DFT results

Compound & System & Theory & Result \\
\hline
gaseous WI3⁻ & quintet, anion of: tungsten triiodide & ωB97X-D3(BJ) & W-I distance (center to ligand) 2.663 Å; smallest I-W-I angle 96 degrees; largest I-W-I angle 133 degrees \\
the gas-phase ligand exchange WOCl4 + SiH2I2 → WOCl3I + SiH2ClI & - & ωB97X-D3(BJ) & W-I distance (new bond in the first product) 2.62 Å; W-I Mayer bond order (new bond in the first product) 1.12; Hirshfeld charge on the W in the first product 0.63 e; Si-Cl distance (new bond in the second product) 2.04 Å; Si-Cl Mayer bond order (new bond in the second product) 1.18; Hirshfeld charge on the Si in the second product 0.30 e \\
gaseous WI2 & name: tungsten diiodide & ωB97X-D3(BJ) & W-I distance (center to ligand) 2.576 Å; I-W-I angle 139 degrees \\